Computed values

According to HSE06-D3(BJ)//r2SCAN+rVV10, the etch step (*Ge)GeF3 + F2(g) → *GeF + GeF4(g) (F2 breaking the last Ge-Ge back bond; once the site has reacted with 2 HF) on H-covered Ge(111) with one adatom bound to each topmost Ge (lateral cell size: 1.25 nm²) (remark: its k-points omit Γ, so the gap may be too wide) has a computed initial thin-slab band gap including surface states of 1.85 eV, a position of the slab's highest filled level prior to reaction, with the vacuum level set to zero of -5.63 eV and a position of the slab's lowest empty level prior to reaction, with the vacuum level set to zero of -3.78 eV.

At the DFT-HSE06 level, Ir incorporated on the Al sublattice in α-Al$_2$O$_3$ (charge +1, spin 1/2, about C3 symmetry, nucleus: O with 4 Al at 1.85 to 1.97 Å, 4.38 Å from the atom with the most spin, mean of 3 alike) shows a smallest-magnitude principal value of the ¹⁷O hyperfine tensor of -0.88 MHz, a ¹⁷O HFC principal value A$_{ii}$ (second largest in magnitude) of -0.90 MHz, a largest-magnitude principal value of the ¹⁷O hyperfine tensor of -2.53 MHz and a core-polarization contribution to the ¹⁷O isotropic hyperfine coupling constant of 0.32 MHz.

According to r2SCAN with HSE06 band edges, Si incorporated on the O sublattice in tetragonal perovskite PbTiO$_3$ (Wyckoff site 1b, coordination number 1 with Ti ligands, mean distance 1.76 Å, optimal growth conditions for this dopant, elemental-referenced chemical potentials -3.77 eV (Si) and -2.69 eV (O)) (remark: a lower state may be missing; not checked against measurements) has a formation energy at the VBM for charge state +4 of -0.28 eV, a formation energy at the VBM for charge state 0 of 9.05 eV and a formation energy at the VBM for charge state -2 of 13.33 eV.

At the DD-r2SCAN + one-dimensional multiphonon theory with HSE06 coupling level, As on Si's site next to Cl on C's site in 4H-SiC in P63mc (on the hexagonal site of Si and the quasi-cubic site of C, net spin 1 μB at charge +3 and 0 μB at charge +2) (remark: the pair isn't bound at some charges; the repulsion is overstated; such values missed their lab check badly, and real capture can be far faster) shows a hole-capture cross section of the +2 charge state at 300 K, direct multiphonon process of 2.3e-22 cm².

According to LAK on r2SCAN geometries, a Zn atom (bonded to 4 O; 1.84 Å from the defect) at an O vacancy (charge +2; the missing O was bonded to 1 In and 3 Zn; nearest metals Zn at 1.8 Å, In at 2.5 Å, Zn at 2.5 Å, Zn at 2.6 Å and In at 3.3 Å) in indium zinc oxide (amorphous, 1 In per 2 Zn) (remark: such values missed their lab check; a learned potential made the glass; includes a lasting rearrangement of the glass) has a QCC C_Q for Zn-67 of 23.1 MHz.

According to r2SCAN molecular dynamics, one impact of a neutral 25 eV Ar atom on fluorinated monoclinic HfO2(-111), with 18.3 F per nm², after adding 3.1 HF per nm² (perpendicular incidence, target point 0.1 Å from the highest Hf, line 0.82 Å from F lying 1.7 Å above the top and 0.10 Å from Hf lying at the top, substrate at 0 K, snapshot at the projectile's force maximum) (remark: the total energy wasn't well conserved; one trajectory, not a mean) has an instantaneous projectile kinetic energy of 14.65 eV.

According to DFT-PBEsol, a kink in the B step (close-packed, with a triangular microfacet) on the (111) surface of Al in Fm-3m (unreconstructed, from the vicinal (9 11 5) surface with kinks 7.1 Å apart and terraces 8.2 Å wide) (remark: the same calculation in r2SCAN+rVV10 missed its lab check; not converged with the slab's thickness or the k-mesh) has a kink formation energy E$_k$ of 100 meV, an average thermal kink spacing estimated at 25 °C for non-interacting kinks of 7.3 nm, an average thermal kink spacing estimated at 200 °C for non-interacting kinks of 1.9 nm and an average thermal kink spacing estimated at 400 °C for non-interacting kinks of 1.1 nm.

At the RPBE//rev-vdW-DF2 level, the reaction HCOOH* → HCO* + OH* on Rh(111) precovered with 1.3 hfac per nm² (1.57 nm² cell, hfac: hexafluoroacetylacetonate) (remark: not checked against measurements) shows an energy of reaction with all species adsorbed separately of 0.26 eV.

According to r2SCAN+rVV10, the etch step (*O)3SiF + HF(g) + H2O(g) → (*O)2SiF2 + *OH + H2O(g) (HF breaking the Si-O back bond, with H2O as the proton's relay; biaxially strained by -2%) on OH-terminated SiO$_2$(101) (α-cristobalite, single silanols, 4.9 OH nm⁻²) (lateral cell size: 1.57 nm²) (remark: this method missed its lab check on barriers) has a barrier height ΔE‡ above the adsorbed pre-reaction complex of 1.30 eV, a transition-state energy minus the sum of the isolated reactant energies of -0.05 eV and a reverse barrier from the adsorbed products of 0.46 eV.

At the r2SCAN+rVV10//rev-vdW-DF2 level, surface reaction Si$_3$H$_8$* → SiH$_3$SiH$_2$* + SiH$_3$* over Si-terminated tetragonal MoSi$_2$(112) pre-covered by 9.7 adsorbed CO per square nanometre (periodic surface cell of 1.24 square nanometres) (remark: the same calculation in rev-vdW-DF2 missed its lab check on clean surfaces' barriers; the layer has a lower arrangement that the search missed; the surface itself rearranges; counts from the reactant's rearranged layer; may include a further rebuilding of the surface; only an estimate, as no saddle converged; it binds differently on the clean surface) shows a transition-state energy relative to that on the clean surface, both referenced to the gas phase of 2.43 eV.

According to r2SCAN ΔSCF on r2SCAN+rVV10 geometries, an O atom (in C5H7O2, which has no bond to the surface; bonded to C; accepting 2 H bonds from O; one of 2 alike) of reacted acetylacetone (enol) (split into C5H7O2 (with no bond to the surface) and H (on O)) on hydroxylated (111)-oriented MgO slab with 13.1 bridged OH groups per nm² (adsorbate coverage of 1.09 per nm²) (remark: not checked against measurements; other products may be lower) has an O 1s binding energy shift relative to O bonded to C in gas-phase acetylacetone of -2.75 eV, an initial-state part of the O 1s shift (relative to O bonded to C in gaseous Hacac) of -1.74 eV and a final-state part of the O 1s core-level shift relative to O bonded to C in gas-phase Hacac of -1.01 eV.

According to LAK with a full core hole on r2SCAN geometries, an O atom (neighbours Ga at 1.77 Å (which has 4 O), In at 2.01 Å (5 O)) in InGaZnO$_4$ (amorphous, quench rate = 3 K/ps) (pristine, quenched model 7, 1 eV broadening, energies calibrated against the measured ZnO peak) (remark: not checked against measurements; a learned potential made the glass) has a X-ray absorption cross-section σ at O K-edge peak 1 of 2 of 0.93 Mb and an O K-edge XAS peak cross-section (peak 2 of 2) of 0.65 Mb.

According to DFT-r2SCAN, Si/Sn co-substituted HfO$_2$ (monoclinic, P21/c) with cation fractions of 6.25% and 6.25%, respectively (cell and ions relaxed to zero stress, single Hf$_{28}$Si$_2$Sn$_2$O$_{64}$ SQS cell) (remark: not checked against measurements) has a one third of the trace of the optical dielectric tensor of 4.46.

According to DFT-PBEsol, a single Co adatom at an A step (with a square microfacet) of Ir(111) has an energy at the lower step edge relative to the terrace of -1.226 eV.

According to a mean-field microkinetic model on r2SCAN+rVV10//rev-vdW-DF2 (worse than guessing on published processes), Ru thermal ALD on Ru(10-15) with Ru(DMBD)(CO)$_3$ as the precursor and O$_3$ as the co-reactant (doses: 10 Pa for 2 s then 100 Pa for 10 s, with 5 s purges, dmbd: 2,3-dimethylbutadiene) (remark: this model missed its lab check; every site acts as a step edge in the model; the precursor already loosens a ligand as it lands; the model has no sink for the precursor's carbon, so any that stays limits growth; saturation is unsure, as dense layers rebuild the surface; self-limited growth) has a net Ru GPC at 300 °C of 4.1 atoms/nm² and a net Ru GPC at 400 °C of 4.2 atoms/nm².

At the ωB97M-V//ωB97X-D3(BJ) level, the oxidative addition of CH$_3$CH$_2$I to Ir(acac)(cod) in the gas phase, giving Ir(C$_2$H$_5$)(acac)(cod)I (acac: acetylacetonate, cod: 1,5-cyclooctadiene) (remark: this method missed its lab check on activation energies; backside and radical paths weren't searched) shows a ΔH‡(298 K) relative to separated reactants on the singlet surface of 129.3 kJ mol⁻¹.

According to ωB97X-D3(BJ), the gas-phase protolysis SiI3OCH3 + HI → SiI4 + CH3OH has a S(products) − S(reactants) at 298 K and 1 bar of -3.6 J/(mol K) and a ΔZPVE from reactants to products of 10.2 kJ mol⁻¹.

According to LAK ΔSCF on r2SCAN geometries, a Ga atom (neighbours O at 1.84, 1.85 and 1.87 Å; H at 1.59 Å; nearest metal Ga at 3.27 Å; 1.59 Å from the defect) at an O vacancy holding one H (charge +1; as H on metal; the missing O was bonded to 2 In and 1 Ga; nearest metals Ga at 1.7 Å, In at 2.4 Å, In at 2.6 Å, In at 3.3 Å and In at 3.6 Å) in amorphous In-Ga-Zn oxide (In:Ga:Zn = 4:1:1) (remark: not checked against measurements; a learned potential made the glass; without the cell's charged background, about 0.2 eV higher per unit of positive charge) has a gallium 2p core-level binding energy minus its mean value in the film without defects of 0.07 eV.

At the DFT-r2SCAN level, Sn at the Ir(111)/3C-SiC(111) coincidence interface with Si-terminated SiC (ground-state solute site, one solute per 0.77 nm² of interface, lattice-matched at 4:3 surface cells with a 30° twist, SiC strained by 1.9% and 1.9%) (remark: an idealized interface, with no sites tried inside the SiC) shows a shortest Sn-Ir distance from the solute of 2.65 Å, a shortest Sn-C distance from the solute of 2.81 Å, a shortest Sn-Si distance from the solute of 3.00 Å, a Bader partial charge of the Sn impurity atom of 1.11 e, a Hirshfeld magnetic moment of the Sn solute of 0.00 μB and a Voronoi cell volume of the Sn solute of 15.5 Å3.

According to DFT-HSE06, the Mg-Si pair ($\mathrm{Mg_{B}}$–$\mathrm{Si_{B}}$) in cubic BN (charge +1, spin 1/2, about Cs symmetry, nucleus: B with 4 N at 1.54 to 1.56 Å, 1.54 Å from the atom with the most spin) has a ¹¹B quadrupolar coupling constant C$_Q$ of 0.49 MHz, an EFG asymmetry (V$_{xx}$ − V$_{yy}$)/V$_{zz}$ of 0.32, a spin density integrated over the atom's Voronoi cell of -0.005 electrons, a s-orbital spin population in the atom's PAW sphere of -0.004 electrons and a site-projected net spin of p character (PAW sphere) of -0.008 electrons.

According to PBEsol on r2SCAN+rVV10 geometries, a free-standing (001) film of 6 cation layers cut from polar orthorhombic (Pca21) ZrO2 (polar axis c, 1×2 cell, with 2 × (OH⁻ added on the positive face and H⁺ added on the negative face), doped with 2 In for Zr and 1 O vacancy per 53 Å² cell, dopants in the middle layers) (remark: not checked against measurements; includes a rearrangement of a face; sensitive to the arrangement of H; its sign can depend on which middle layer the dopants took) has a change in vacuum-level offset upon doping (positive-polarization face minus negative-polarization face) of -1.27 eV.

At the DFT-HSE06 level, interstitial oxygen near the interface between amorphous HfO$_2$ and the underlying amorphous InGa$_3$Zn$_2$O$_8$ (position 0.0 Å into a-HfO$_2$ from interface 2, 2 O nearest neighbours at charge +2, 2 Hf + 1 In + 1 Zn nearest neighbours at charge -2) (remark: one site in one model; includes a wider rearrangement of the stack; the defect moves or rebonds away from this site; not converged with the cell's size; its depth differs with its charge; this method missed its lab check) shows a disproportionation energy U_eff for 2 D^q → D^(q+1) + D^(q−1), q = 0 of 0.99 eV.

According to HISS, the Cl-for-O substitution in amorphous In-Zn oxide with 1 In to every 5 Zn (average over sites) (remark: a learned potential made the glass; not checked against measurements; the sites that gave a value needn't be typical; some of the neutral vacancies are shallow in r2SCAN, and may ionise in a larger cell) has a Fermi level, counted upwards from the conduction band minimum, at which the ion takes two electrons and parts into a neutral O vacancy and a distant ion (charge +1) of 0.59 eV.

According to LAK on r2SCAN geometries, a Zn atom (bonded to 5 O; to 4 O without the defect; 2.56 Å from the defect) at interstitial H (charge -1; as a hydroxyl; nearest metals Ga at 2.3 Å, Zn at 2.6 Å, Ga at 2.6 Å, In at 2.8 Å and In at 2.8 Å) in In-Ga-Zn oxide (amorphous, 2:1:3 metal atomic ratio) (remark: such values missed their lab check; a learned potential made the glass; metals trap two of the electrons, and in HSE06 such forms are almost never as stable as charge +1; includes a lasting rearrangement of the glass) has a QCC C_Q for Zn-67 of 16.2 MHz.

At the PBEsol on r2SCAN geometries level, Sc incorporated on the Ta sublattice in TaN in P-62m (most stable of the symmetry-inequivalent sites) (remark: not checked against measurements; may not be converged with the cell's size) shows a dissolution energy of Sc with elemental bulk Sc and Ta as reference states of -1.86 eV.

According to transition-state theory on RPBE//r2SCAN+rVV10, the reaction N-WCl4* + N2H4 → N-WCl3(NHNH2)* + HCl (co-reactant's ligand exchange; following N-H* + WCl5 → N-WCl4* + HCl; the grafted W is bonded to one N of the surface; one surface proton has also moved) on β-Si$_3$N$_4$ (0001) surface with NH$_2$ and NH densities of 6.0 and 6.0 nm⁻², respectively (1.50 nm² simulation cell) (remark: r2SCAN+rVV10 missed its lab check on barriers; a lower path may exist; this method's largest rise lies between other states) has a log₁₀ of the first-order rate constant for reaction from the adsorbed state, in s⁻¹, at 400 °C of 6.6.

According to DD-r2SCAN, Be on Ga's site next to Zn on Ga's site in β-Ga2O3 in C2/m (in its lowest form at each charge) (remark: the pair may not be bound; its two charges lie on unlike sites or axes; not checked against measurements) has a (-/2-) double acceptor level above the valence band of 2.67 eV, a rate of change with pressure of E$_T$ − E$_V$ for the (-1/-2) level of 4 meV/GPa and a linear pressure coefficient of E$_{CBM}$ − ε(-1/-2) of 41 meV/GPa.

According to r2SCAN on HSE06 geometries, N on O's site next to Y on Zr's site in ZrSiO4 in I41/amd (charge 0, spin 1, about Cs symmetry, nucleus: O with 1 Si at 1.60 Å and 2 Zr at 2.14 to 2.28 Å, 2.7 Å from the atom with the most spin, mean of 2 alike) (remark: in a test radical the isotropic part was over 25% off the all-electron value) has a ¹⁷O hyperfine coupling (A$_{xx}$ + A$_{yy}$ + A$_{zz}$)/3 of -2.52 MHz and an anisotropic part b of the ¹⁷O hyperfine interaction (A∥ = a$_{iso}$ + 2b) of -3.46 MHz.

According to rev-vdW-DF2, Al(iPr-amd)(CH3)2 adsorbed on Co(0001) (iPr-amd: N,N'-diisopropylacetamidinate) (remark: this method missed its lab check on binding energies; some starts fell apart, so it may be short-lived) has a ΔG of adsorption at 200 °C and a pressure of 10 Pa, harmonic adsorbate model of 0.35 eV, a ΔG of adsorption at 300 °C and a pressure of 10 Pa, harmonic adsorbate model of 0.64 eV and a ΔG of adsorption at 400 °C and a pressure of 10 Pa, harmonic adsorbate model of 0.94 eV.

At the LAK on r2SCAN geometries level, an O atom (bonded to 3 In and 1 Zn; 3.68 Å from the defect) at interstitial H (charge +1; as a hydroxyl; nearest metals Zn at 2.3 Å, In at 2.4 Å, In at 2.6 Å, In at 2.7 Å and In at 3.5 Å) in In-Ga-Zn oxide (amorphous, 3:2:1 metal atomic ratio) (remark: such values missed their lab check; a learned potential made the glass) shows a ¹⁷O C_Q of 2.17 MHz.

At the r2SCAN+rVV10 level, an O atom (in C12H10Co2O6; bonded to C, and to Zr of the surface; O-C 1.24 Å, O-surface Zr 2.22 Å) of reacted dicobalt hexacarbonyl tert-butylacetylene (rearranged) on pristine (-111) facet of m-ZrO$_2$ (adsorbate coverage of 0.75 per nm²) (remark: other products may be lower) shows a Δz above the uppermost heavy atom of the adsorbate-free surface of 1.1 Å.

According to RPBE, Pd_6 cluster on the clean NiAl(110) surface (adsorption only, no surface reaction) (remark: the same calculation in r2SCAN+rVV10 missed its lab check; a larger cell may hold a lower, longer shape) has an E(heaped or upright) − E(flat-lying) of 0.68 eV.